DFT results

## triclinic AgPdF<sub>6</sub> (space group P-1, no. 2), (01-1) facet, F-terminated, with F and F beneath, from the bulk band edges
r2SCAN results
ionization potential: 8.7 eV

## AgBiF4 (space group P4/mmm), (101) surface, ending in F over F and AgBi, from the bulk band edges
r2SCAN results
ionization potential: 6.5 eV

## AgInCr4Se8 (space group F-43m), (110) surface, ending in half a plane of Se over AgInCr2Se4, from the bulk band edges
HSE06 results
ionization potential: 5.9 eV

## rhombohedral Rb<sub>3</sub>Au<sub>3</sub>Sb<sub>2</sub> (space group R-3m, no. 166), (01-15) facet, terminated by half a plane of Au, with Sb beneath, from the bulk band edges
HSE06 results
ionization potential: 3.7 eV

## SrGe(PO4)2 (space group C2/m), (100) surface, ending in O over O and P, from the bulk band edges
HSE06 results
ionization potential: 10.4 eV

## hexagonal CrSi<sub>2</sub>, (10-11) facet, terminated by half a plane of Si, with Si beneath, from the bulk band edges
HSE06 results
ionization potential: 4.6 eV

## rhombohedral HfSe<sub>2</sub> (space group R-3m, no. 166), (0001) facet, Se-terminated, with Hf beneath, from the bulk band edges
HSE06 results
ionization potential: 6.0 eV

## cubic Gd<sub>2</sub>Ru<sub>2</sub>O<sub>7</sub> (space group Fd-3m, no. 227), (100) facet, terminated by half a plane of Gd<sub>2</sub>Ru<sub>2</sub>, with O beneath, from the bulk band edges
r2SCAN results
ionization potential: 3.3 eV

## orthorhombic Ba<sub>3</sub>SiO (space group Pnma, no. 62), (010) facet, terminated by half a plane of Ba, with O beneath, from the bulk band edges
HSE06 results
ionization potential: 1.7 eV

## tetragonal Mg<sub>2</sub>VO<sub>4</sub> (space group I4<sub>1</sub>/amd, no. 141), (110) facet, terminated by half a plane of Mg<sub>2</sub>O<sub>4</sub>, with V beneath, from the bulk band edges
r2SCAN+U results
ionization potential: 4.8 eV

## cubic double perovskite Pb<sub>2</sub>ScTaO<sub>6</sub>, (110) facet, terminated by half a plane of O, with Pb<sub>2</sub>ScTaO<sub>2</sub> beneath, from the bulk band edges
r2SCAN results
ionization potential: 6.1 eV

## rhombohedral Sr<sub>4</sub>PtO<sub>6</sub> (space group R-3c, no. 167), (01-12) facet, terminated by half a plane of Sr, with O beneath, from the bulk band edges
r2SCAN results
ionization potential: 1.8 eV

## SrB4O7 (space group Pmn21), (100) surface, ending in B over 2 O, from the bulk band edges
HSE06 results
ionization potential: 9.1 eV

## monoclinic Zn(NO<sub>3</sub>)<sub>2</sub>·2H<sub>2</sub>O (space group P2<sub>1</sub>/c, no. 14), (001) facet, terminated by 2 O, with N beneath, from the bulk band edges
HSE06 results
ionization potential: 9.8 eV

## MgCdTe2 (space group I-42d), (001) surface, ending in Mg (out of MgCd) over 2 Te, from the bulk band edges
r2SCAN+rVV10 results
ionization potential: 6.8 eV

## tetragonal CuZn<sub>2</sub>InSe<sub>4</sub> (space group I-42m, no. 121), (110) facet, CuInSe<sub>2</sub>-terminated, with Se beneath, from the bulk band edges
r2SCAN results
ionization potential: 5.2 eV